Q: What does DFT (PBEsol) give for tetragonal NaKSe in P4/nmm?
A: The lowest optical phonon at the zone centre (negative if imaginary) is -67.53 cm⁻¹, the mean electronic relative permittivity is 4.202 and the long-wavelength refractive index (mean over directions) is 2.050.

Q: What does PET-MAD-S 1.6 (machine-learned potential) give for NaSnH in P21/m?
A: The energy of formation is -0.15 eV per atom.

Q: What does MS0 give for Ru3Sb2 in P-3m1?
A: The density of states within about 0.2 eV of the Fermi level is 0.652 states/eV per atom.

Task: estimate the r2SCAN meta-GGA result for MgB2O4 in Cccm.
Answer: static permittivity 11.6

Q: What does r2SCAN+D3(BJ)-ATM give for tetragonal MgGeBi$_2$ in I$\bar{4}$2d?
A: The energy of formation is 0.06 eV per atom.

Task: estimate the optB88-vdW result for tetragonal VRh$_2$Ga in P4/mmm (remark: doubtful: it includes the strain energy of another functional's geometry).
Answer: energy of formation -0.48 eV per atom

Task: estimate the DFT-LDA result for CaMgSb in I4/mmm.
Answer: density of states within about 0.2 eV of the Fermi level 0.252 states/eV per atom

Task: estimate the HSE06+D3(BJ) result for GaPSiSe in P3m1 (on the lattice of GaPSiS).
Answer: calculated band gap 1.13 eV